First-principles data

According to HSE06 ΔSCF on r2SCAN geometries, a Ga atom (neighbours O at 1.83, 1.84, 2.00 and 2.18 Å; H at 1.63 Å; nearest metal Ga at 2.93 Å; 1.63 Å from the defect) at an O vacancy holding two H (charge 0; as two H on metals; the missing O was bonded to 2 Ga and 1 Zn; nearest metals Zn at 1.7 Å, Ga at 2.3 Å, Ga at 2.3 Å, Zn at 3.4 Å and Ga at 3.4 Å) in non-crystalline Ga-Zn oxide of metal composition Ga:Zn = 1:2 (remark: not checked against measurements; a learned potential made the glass) has a core-level Ga 2p binding-energy shift (relative to its element's mean in the defect-free film) of 0.06 eV.